DFT results

Within r2SCAN, the (0001) Ta9Sn3N4 surface [P6_3/mcm] (remark: on (0001), next to Sn) is found to have a barrier to splitting gaseous H2 in r2SCAN of 1.46 eV, a transition-state energy for splitting H2 in r2SCAN of 1.46 eV and an energy of H2's fragments side by side in r2SCAN of 1.18 eV.

the (0001) Sc2Zr2Tl4C3 surface [P-3m1] was studied in r2SCAN (remark: on (0001), next to Tl), where its barrier to splitting gaseous H2 in r2SCAN equals 2.11 eV, its energy of H2's fragments side by side in r2SCAN equals 1.47 eV and its transition-state energy for splitting H2 in r2SCAN equals 2.11 eV.